Calculations on the (010) facet of Fe2GeSi (Pmn21) (11.0 Å film) with DFT-PBEsol yield a specific surface energy of 2.24 J/m².

With DFT-PBEsol, we obtain for the (11-20) facet of Ba2Ag2CS (P-6m2) (4.3 Å film) a specific surface energy of 0.46 J/m².

With DFT-HSE06, we obtain for SnGe3Si8 (Cm) a computed VBM–CBM gap of 0.73 eV.

Calculations on the (110) surface of C (Fd-3m) (3.8 Å film, hydrogen-capped) with RPBE yield a surface energy referenced to the bulk and molecular H2 of -0.721 J/m².

Calculations on the Ag_{Na}^× defect (site 1 of 2) in Na3AgS2 (Ibam) (24-atom cell, from the pure elements) with DFT-PBEsol yield a formation enthalpy of 1.80 eV.

With DFT (LDA), we obtain for the (10-10) facet of moncheite (platinum ditelluride) (3.5 Å film) an EA of 4.49 eV.

With DFT (LDA), we obtain for HfTi5N6 (C2/m) a formation energy per atom of -2.18 eV per atom.

With optB86b-vdW, we obtain for the (100) facet of AgCuAl (Imm2) (9.1 Å film) a N(E) within ~0.2 eV of EF of 0.388 states/eV per atom.

With DFT-r2SCAN, we obtain for C15 KBi2 (remark: doubtful: the k-mesh, or the interpolation on it, may be too coarse) a N(E) within ~0.4 eV of EF of 0.310 states/eV per atom.

With PET-MAD-S 1.6 (machine-learned potential), we obtain for the (311) facet of Mn (elemental manganese) (Fm-3m) (13.6 Å film) a specific surface energy of 3.46 J/m².

Calculations on Ga10AlInP10As2 (P1) with DFT-PBEsol yield an In–neighbour distance averaged over the 4 closest atoms of 2.531 angstrom.

Calculations on ScGaBiAlO6 (R3) with DFT-PBE yield a conduction-band effective mass of 0.81 m0.

With DFT-PBEsol, we obtain for the (001) facet of fcc cobalt metal (15.6 Å film) a net magnetization of 1.70 μB per atom.

Calculations on the (11-20) facet of TiMoN2 (P63/mmc) (5.7 Å film) with DFT-r2SCAN (remark: doubtful: it includes the strain energy of another functional's geometry) yield a specific surface energy of 2.34 J/m².

With r2SCAN+D3(BJ), we obtain for the (10-11) facet of LuInO3 (R-3) (9.2 Å film) a computed VBM–CBM gap of 2.18 eV.

With DFT (LDA), we obtain for the (110) facet of Cs2NaScF6 (Fm-3m) (9.1 Å film) an ionisation energy of 8.06 eV.